{"compound": "Nb2SiSe4", "space_group": "P21/c", "method": "HSE06 hybrid DFT", "calculated least direct gap [eV]": 0.59, "calculated band gap with spin-orbit coupling [eV]": 0.46}
{"compound": "trigonal CsCo4Cl8", "space_group": "P3", "method": "HSE06 hybrid DFT", "calculated least direct gap [eV]": 0.61}
{"compound": "trigonal Rb2GdYO4", "space_group": "P-3m1", "method": "HSE06 hybrid DFT", "calculated least direct gap [eV]": 5.20}
{"compound": "orthorhombic FrGdMnSe3", "space_group": "Cmcm", "method": "HSE06 hybrid DFT", "calculated least direct gap [eV]": 2.98, "calculated band gap with spin-orbit coupling [eV]": 2.92}